Simulation summary

Compound  Symmetry  System  Theory  Remark  Result
Nb₃Ru₄Cu(100) surface  #139  6.6 Å film  HISS  -  density of states within about 0.2 eV of the Fermi energy 0.603 states/eV per atom
Fe₂Ir(001) surface  #63  10.1 Å film  DFT-HSE06  not the ground state  density of states within about 0.2 eV of the Fermi energy 0.344 states/eV per atom; spin polarization near the Fermi level -23.05 %; max. atomic spin moment ms 3.323 μB